CCSD(T)//ωB97X-D3(BJ) run on the gas-phase ion-pair formation e⁻ + Si(CH2tBu)F3 → SiF3⁻ + CH2tBu⁺ (rearranged) + e⁻ (remark: not checked against measurements) finished: thermodynamic threshold (T = 0 K) = 8.47 eV
ωB97M-V//ωB97X-D3(BJ) run on gas-phase dissociative electron attachment e⁻ + SbCl2(OiPr) → SbCl2⁻ + OiPr (remark: not checked against measurements; a ground state's spin is unsure) finished: thermodynamic threshold (T = 0 K) = 1.28 eV